Calculated properties

crystal, space group, system, theory, remark, result, experiment
Cd4S2SeTe, I-42m, -, MACE-MPA-0 (machine-learned potential), -, bulk modulus 43 GPa, -
HfNbC, P3m1, on the lattice of NbWC, MS2, -, mean density of states in a window of roughly ±0.2 eV centred on EF 0.744 states/eV per atom; average vF 3.526 10⁵ m/s, -
Co2GeS4, I-42m, on the lattice of Mn2GeS4, r2SCAN, doubtful: it relaxed to a cell whose proportions differ from the given one's by over 8%, magnetization M 0.00 μB per atom, -
GaMoHf, Imma, -, PBEsol, -, formation enthalpy -0.36 eV/atom, -
Au2VTi5, P-4m2, -, PET-OMat-S (machine-learned potential), -, Voigt–Reuss–Hill shear modulus 72.54 GPa; isotropic Young's modulus in the Voigt–Reuss–Hill (VRH) scheme 185.7 GPa; elastic tensor component C11 257.7 GPa; elastic tensor component C12 78.93 GPa; elastic tensor component C13 83.08 GPa; elastic tensor component C33 261.1 GPa, -
AlGa2ScN4, Cmmm, +3% biaxial strain in the (010) plane, r2SCAN, -, computed direct band gap 0.835 eV, -
AgAuAlGaSe4, I-4, -, r2SCAN, doubtful: the cell and its end members may not have kept one structure, "energy of mixing ΔE_mix (reference states: AgAuGa2Se4 and AgAuAl2Se4, both in space group I-4) 1.370 meV atom⁻¹", -
FePt4Ni4, I4/mmm, -, PBEsol+DMFT, -, computed Eg 0.00 eV, -
AlTaHf2C4, Pmmm, -, PBEsol, -, volume 11.4 Å³ per atom, -
CdIn2F4, I4/mmm, +2.4% biaxial strain in the (001) plane, PBEsol0, -, computed direct band gap 2.476 eV, -
CdPb4STe4, R-3m, +1% uniaxial strain along [1-100], HSE06, -, unit-cell edge length a 4.498 Å; unit-cell parameter c 54.44 Å; density ρ 7.802 g/cm^3; mean nearest-neighbor separation 3.104 Å; minimum first-shell distance around S 3.019 Å; d_max from S to its first coordination shell 3.063 Å, -
WMgO4, I41/a, -, PET-OMat-S (machine-learned potential), without LO-TO splitting, top zone-centre optical mode 840 cm^-1, "WMgO4 (wolframite, P2/c): highest zone-centre phonon = 916.8 cm⁻¹ (298 K, highest Raman-active mode, Ag; infrared modes not listed, Raman spectroscopy)"
SrAsH, P21/m, +0.8% biaxial strain in the (010) plane, TASK, -, computed direct band gap 1.786 eV, -
CaMg5As4, P-3m1, -, r²SCAN+rVV10, -, me* 0.37 m_e, -
Sn3AlC3N, Pm, -, HSE06, -, unit-cell edge length a 5.629 Å; b-axis length 3.467 Å; unit-cell parameter c 5.985 Å; density ρ 6.158 g/cm^3; mean nearest-neighbor separation 2.079 Å; conventional unit cell angle β 90.35 degrees, -
Li2NaSb, R3m, -, PBEsol, -, me* 0.14 m_e, -
La2STeH2, P-3m1, -, r2SCAN, -, unit-cell edge length a 4.155 Å; unit-cell parameter c 8.229 Å; density ρ 5.933 g/cm^3; mean nearest-neighbor separation 2.650 Å; Te–neighbour distance averaged over the 12 closest atoms 3.278 Å, -
GaSnAgF6, P312, at 5 GPa, r2SCAN, -, ΔV/V -7.454 %, -
GaAlIn2Se4, P1, -, r2SCAN, -, me* 0.28 m_e, -
Cu2AgMg3, P4/mmm, -, optB88-vdW, -, volume 16.4 Å³ per atom, -
Cu4BaAs2, Cmmm, -, PBEsol, -, θD from the mean sound velocity 259.1 K, -
Zn2Cd2SSe3, Amm2, -, HSE06, -, volume 25.1 Å³ per atom, -
Si5C3SnGe, Cm, -, r2SCAN, -, isotropic aggregate VS 4.365 km s⁻¹; θD from the mean sound velocity 594.2 K, -
Cu3AgRh2, P4/mmm, -, SevenNet-l3i5 (machine-learned potential), doubtful: it relaxed to a cell whose proportions differ from the given one's by over 8%, elastic tensor component C44 89.02 GPa; polycrystalline Poisson's ratio ν (Hill average) 0.376; vL (polycrystal) 4.655 km s⁻¹; isotropic aggregate VS 2.072 km s⁻¹; θD from the mean sound velocity 290.6 K, -
Sr4SeS3, Cmmm, -, TASK, doubtful, me* 0.42 m_e, -
Ni3MoNb2Ti6, Cmmm, -, PET-OMat-S (machine-learned potential), -, isotropic aggregate VS 1.855 km s⁻¹; θD from the mean sound velocity 252.7 K, -
orthorhombic Sb2Se3, Pnma, -1% biaxial strain in the (010) plane, rVV10, doubtful, ΔE vs. the undeformed cell 0.858 meV atom⁻¹, -
Ga4InSb2As3, R3m, -, PET-OMat-S (machine-learned potential), -, elastic tensor component C44 26.72 GPa; polycrystalline Poisson's ratio ν (Hill average) 0.257; empirically predicted hardness HV 4.209 GPa; vL (polycrystal) 4.045 km s⁻¹; isotropic aggregate VS 2.314 km s⁻¹; θD from the mean sound velocity 253.6 K, -
TaKF6, Fm-3m, -, PBEsol, -, bulk modulus 17 GPa, -
ZrTa2C2, Immm, -, r2SCAN, -, softest optical mode frequency at q = 0 (negative if unstable) 152.1 cm^-1, -
In2Al5As4Bi3, R3m, -1.6% uniaxial strain along [1-100], r2SCAN, -, avg. transverse strain εT 0.428 %, -
Na3HF2, P-3m1, -, LDA, without LO-TO splitting, top zone-centre optical mode 904 cm^-1, -